Computed values

trigonal Zr3CN2 (space group P-3m1) / hybrid DFT (HSE06) (remark: doubtful: it includes the strain energy of another functional's geometry) / energy of formation: -1.6 eV per atom
HfZrRh6 (space group P4/mmm) / DFT (r2SCAN) / energy of formation: -0.8 eV per atom
orthorhombic Mg-Rh-Au compound Mg3Rh2Au (space group Cmmm) / DFT-PBEsol / energy of formation: -0.5 eV per atom
CaLaRuNi (space group Amm2) / optB88-vdW (remark: doubtful: it includes the strain energy of another functional's geometry) / energy of formation: -0.2 eV per atom
CdMg2SeTe2 (space group I-4m2) / DFT (r2SCAN) / energy of formation: -1.0 eV per atom
monoclinic MnCoP4 (manganese cobalt phosphide) (space group P2/m) / hybrid DFT (HSE06) / energy of formation: -0.3 eV per atom
orthorhombic AgSbS (space group Pnma) / DFT-PBEsol / energy of formation: -0.1 eV per atom
rhombohedral Sn2Te3 (tin telluride) (space group R-3m) / DFT (LDA) / energy of formation: -0.2 eV per atom
rhombohedral GaAl6Sb4As3 (space group R3m) / SCAN+rVV10 (remark: doubtful: it includes the strain energy of another functional's geometry) / energy of formation: -0.3 eV per atom
TaCo2Al (space group Fm-3m) / SCAN / energy of formation: -0.6 eV per atom
hexagonal Zn2InN (zinc indium nitride) (space group P6_3/mmc) / r²SCAN+D3(BJ) / energy of formation: 0.2 eV per atom
trigonal TaWSSe3 (space group P3m1) / DFT (LDA) (remark: doubtful: it includes the strain energy of another functional's geometry) / energy of formation: -0.8 eV per atom